Compound, Space group, Case, Theory, Result, measured
monoclinic Mg2V4H13, P2/m, -, PBE, theoretical density 3.63 g cm⁻³; decomposition energy (negative if stable) 46 meV per atom; cohesive energy 2.99 eV/atom; DOS at E_F 0.18 per eV per atom, -
cubic K3SbSe4, I-43m, -, PBE, theoretical density 3.40 g cm⁻³; decomposition energy (negative if stable) -6 meV per atom; cohesive energy 2.84 eV/atom, -
tetragonal Sr2NiSbO6, I4/m, -, r²SCAN+U, theoretical density 6.17 g cm⁻³; decomposition energy (negative if stable) 37 meV per atom, -
monoclinic CoFeO2(OH)2, P21/c, -, r²SCAN+U, theoretical density 4.96 g cm⁻³; decomposition energy (negative if stable) 38 meV per atom, -
half-Heusler TiIrSn, -, -, PBE, theoretical density 9.97 g cm⁻³; cohesive energy 5.82 eV/atom; DOS at E_F 1.83 per eV per atom, -
rhombohedral Ni2FeS3, R-3, -, r²SCAN, theoretical density 5.19 g cm⁻³; cohesive energy 4.26 eV/atom, -
orthorhombic CrVO4, -, -, PBE, theoretical density 3.93 g cm⁻³; cohesive energy 5.87 eV/atom, -
rhombohedral Sr2NI, R-3m, -, r²SCAN, theoretical density 4.85 g cm⁻³; cohesive energy 3.71 eV/atom, -
Ti3W2B10, R-3m, -, PBE, theoretical density 7.78 g cm⁻³; decomposition energy (negative if stable) -9 meV per atom; cohesive energy 7.13 eV/atom; DOS at E_F 0.23 per eV per atom, -
hexagonal LuMgGa, P-62m, -, r²SCAN, theoretical density 7.02 g cm⁻³; decomposition energy (negative if stable) -29 meV per atom; cohesive energy 3.47 eV/atom; DOS at E_F 0.11 per eV per atom, -
MnCu6In, R-3m, -, r²SCAN, theoretical density 8.71 g cm⁻³; decomposition energy (negative if stable) 72 meV per atom; cohesive energy 3.60 eV/atom; DOS at E_F 0.30 per eV per atom, -
tetragonal RaCdBr4, I41/a, -, r²SCAN+rVV10, theoretical density 5.10 g cm⁻³; decomposition energy (negative if stable) 46 meV per atom; cohesive energy 3.22 eV/atom, -
FeCr(BO3)2, R-3, -, r²SCAN+U, theoretical density 4.24 g cm⁻³; decomposition energy (negative if stable) 0 meV per atom, -
monoclinic K2NiO3, C2/c, -, r²SCAN+U, theoretical density 3.44 g cm⁻³; decomposition energy (negative if stable) 60 meV per atom, -
tetragonal OsInGa2, P42/mnm, -, r²SCAN, theoretical density 9.62 g cm⁻³; decomposition energy (negative if stable) 62 meV per atom; cohesive energy 4.21 eV/atom, -
Li2GeCl6, R-3, -, r²SCAN, theoretical density 2.49 g cm⁻³; cohesive energy 3.10 eV/atom, -
monoclinic Na2RhO3, C2/m, -, r²SCAN, theoretical density 4.93 g cm⁻³; decomposition energy (negative if stable) -37 meV per atom; cohesive energy 4.09 eV/atom; DOS at E_F 0.14 per eV per atom, -
K2ZnF4, Fd-3m, -, r²SCAN, theoretical density 3.00 g cm⁻³; decomposition energy (negative if stable) 118 meV per atom; cohesive energy 3.71 eV/atom, -
Cu2ZnGeSe4, I-4, -, r²SCAN+rVV10, theoretical density 5.62 g cm⁻³; decomposition energy (negative if stable) 3 meV per atom; cohesive energy 3.53 eV/atom, "Cu2ZnGeSe4 (tetragonal stannite, I-42m): density = 5.5 g/cm³ (observed)"
Co3Ni2Be4P, R-3m, -, r²SCAN, theoretical density 6.72 g cm⁻³; decomposition energy (negative if stable) 89 meV per atom; cohesive energy 4.54 eV/atom; DOS at E_F 0.41 per eV per atom, -
cubic Mn2RuRh, Fm-3m, -, r²SCAN, theoretical density 9.56 g cm⁻³; cohesive energy 4.80 eV/atom; DOS at E_F 0.60 per eV per atom, -
monoclinic Li2MgPd3In2, Pm, -, r²SCAN, theoretical density 7.46 g cm⁻³; decomposition energy (negative if stable) 38 meV per atom; cohesive energy 3.32 eV/atom; DOS at E_F 0.33 per eV per atom, -
monoclinic MnPtF8, C2, -, r²SCAN+U, theoretical density 5.51 g cm⁻³; decomposition energy (negative if stable) -19 meV per atom, -
LiCoCl4, P2/c, -, r²SCAN+rVV10, theoretical density 3.09 g cm⁻³; decomposition energy (negative if stable) 84 meV per atom; cohesive energy 3.23 eV/atom, -
CsAgGeF6, P312, -, r²SCAN, theoretical density 3.94 g cm⁻³; decomposition energy (negative if stable) 23 meV per atom; cohesive energy 3.92 eV/atom, -
Fe8Co2Be5Si5, I4/m, no spin, r²SCAN, theoretical density 6.58 g cm⁻³; cohesive energy 4.67 eV/atom; DOS at E_F 0.921 per eV per atom, -
tetragonal NaBrF2, I-42d, -, r²SCAN, theoretical density 3.51 g cm⁻³; decomposition energy (negative if stable) 49 meV per atom; cohesive energy 2.81 eV/atom, -
hexagonal BaMnGe3O9, P-6c2, -, r²SCAN+rVV10, theoretical density 4.68 g cm⁻³; decomposition energy (negative if stable) 43 meV per atom; cohesive energy 5.25 eV/atom, -
Mn2NbMoO6, R3, -, r²SCAN+U, theoretical density 5.55 g cm⁻³; decomposition energy (negative if stable) 20 meV per atom, -
orthorhombic MoMn2Co3As3, Imm2, -, r²SCAN, theoretical density 7.75 g cm⁻³; decomposition energy (negative if stable) 46 meV per atom; cohesive energy 4.12 eV/atom; DOS at E_F 0.35 per eV per atom, -
monoclinic Cs5Cd2Tl10, C2/m, -, r²SCAN, theoretical density 7.19 g cm⁻³; decomposition energy (negative if stable) 10 meV per atom; cohesive energy 1.73 eV/atom; DOS at E_F 0.19 per eV per atom, -
Cs2B6H6, Fm-3m, -, r²SCAN, theoretical density 2.55 g cm⁻³; decomposition energy (negative if stable) 28 meV per atom; cohesive energy 4.12 eV/atom, -